DFT results

formula; system; functional; remark; barrier height referenced to the adsorbed state [eV]; transition state energy with respect to the isolated reactants [eV]; reverse reaction barrier [eV]; E_a,overall (largest energy increase from any state to a later one) [eV]
otherwise Br-covered Si(001)-2×1; reaction SiH2Cl2(g) → SiH2Cl* + Cl* (dissociative adsorption) at the two atoms of one dimer (bare Si and bare Si), 2.36 nm² cell; HSE06-D3(BJ)//r2SCAN+rVV10 with a ωB97M-V cluster correction; r2SCAN+rVV10 missed its lab check on barriers; 0.28; -0.55; 1.73; 0.28